Simulation summary

crystal, space group, system, method, remark, workfunction [eV]
In2ZnZr3(110), P4/mmm, 4.4 Å thin film, DFT (PBEsol), -, 3.8
Cr5Mo4(110), I4/mmm, 12.6 Å thin film, DFT (r2SCAN), -, 4.7
La2Rh(11-20), R-3m, 6.4 Å thin film, DFT (PBEsol), -, 2.9
Al2NbNiRu2(010), Amm2, 6.3 Å thin film, hybrid DFT (HSE06), -, 4.6
Cu9NiPt2(0001), P-3m1, 18.8 Å thin film, DFT-LDA, -, 5.4
B1 cadmium oxide(001), -, 21.2 Å thin film, PBEsol+SOC, doubtful, 5.0
HfCo6Si6, P6/mmm, "(10-11) surface, 11.0 Å film", v2-sregTM, -, 5.0
CoNiZn2(110), Fm-3m, 4.0 Å thin film, vdW-DF2, -, 3.8